First-principles data

MgBe4N3 in P-31m, no. 162 by r2SCAN -> calculated energy band gap 0.6 eV
NiGaAl in F-43m, no. 216 by r2SCAN -> B_0 125 GPa
AgCu3Cl4 in I-42m, no. 121 by r2SCAN -> theoretical density 4.38 g/cc, decomposition energy (negative if stable) 56 meV per atom, crystal binding energy relative to isolated atoms 3.03 eV atom⁻¹
Sc8Ag4Ga3Sn in P4/mmm, no. 123, (001) face by r2SCAN -> surface energy 1.5 J/m2
Al5Mo7N14 in C2221, no. 20 by r2SCAN -> B_0 289 GPa
PtTi14As7Te14 in R-3, no. 148 by r2SCAN -> B_0 55 GPa
Sn3O2Br2 in Cmcm by HSE06 -> calculated energy band gap 2.3 eV
InRe3N6 in P6322, no. 182, elements: metals by r2SCAN -> formation energy E_f of the most favorable swap defect between two different elements 9.17 eV
KMoReO7 in Cmc21 by r²SCAN+U+rVV10 -> magnetization M 0.0 μ_B/atom
RbKLi2Mn4As4 in P4/nmm, no. 129 by r2SCAN -> B_0 31 GPa
Tc3As7 in Im-3m, no. 229 by r²SCAN+rVV10 -> V/N 17 Å^3/atom
Ca3Ag2Al7 in R-3m by r2SCAN -> modulus of rigidity 46 GPa, Young's modulus E 112 GPa